Crystal; Symmetry; Case; Functional; Remark; Result
InFe3; No. 223; -; LDA; -; "electronic density of states near the Fermi level (within about 0.2 eV) 0.660 states/eV per atom; spin polarisation in the vicinity of the Fermi level -32.38 %; maximum local spin moment 2.363 Bohr magnetons"
TiCdK2O4; No. 82; [001], [110] shear strain component = +3.38%; HSE06; doubtful: it relaxed to a cell whose proportions differ from the given one's by over 8%; "calculated lowest direct bandgap 4.819 eV; m_h* (harmonic average over directions) 4.554 m₀; elastic strain energy 1.700 meV per atom; shear stress τ 0.908 GPa"
AuPd8Ge2; No. 12; -; SOGGA; doubtful: it includes the strain energy of another functional's geometry; formation energy from the elements -0.34 eV atom⁻¹
ScCsH2P2O8; No. 14; under uniaxial strain of +4.5% in the [100] direction, other dimensions fixed; r²SCAN+D3(BJ); -; "elastic strain energy 8.510 meV per atom; σ_uniaxial (tensile > 0) 4.714 GPa"
Cr2ScGe2; No. 139; -0.5% (001) biaxial strain; HSE06; -; "electronic density of states near the Fermi level (within about 0.2 eV) 0.253 states/eV per atom; maximum local spin moment 3.574 Bohr magnetons; elastic strain energy 0.462 meV per atom; average in-plane stress (tensile positive) -0.872 GPa"
AlWO4; No. 12; +1% (100) biaxial strain; GLLB-SC; -; calculated lowest direct bandgap 2.020 eV
cubic antiperovskite Sr3SiO; Pm-3m; -; vdW-DF-C09; -; formation energy from the elements -1.60 eV atom⁻¹
Sc2Se2Te; No. 71; -; SCAN+rVV10; -; calculated lowest direct bandgap 1.510 eV
Bi2S3; No. 166; pressurized to 2 GPa; r2SCAN; -; electronic density of states near the Fermi level (within about 0.2 eV) 0.156 states/eV per atom
InCs3F6; No. 225; -; SCAN+rVV10; -; formation energy from the elements -2.99 eV atom⁻¹
SnGeS2Se2; Cm; +2% biaxial strain in the (100) plane, other dimensions held; rev-vdW-DF2; doubtful; conduction-band effective mass 0.17 m₀
AlCu2Rh2Ti3; No. 25; +2.4% (001) biaxial strain; BLYP; -; "R at 589 nm 55.70 %; index of refraction n for 589 nm light 3.326; k at 589 nm 3.364; index of refraction n for 193 nm light 1.001; k at 193 nm 2.184"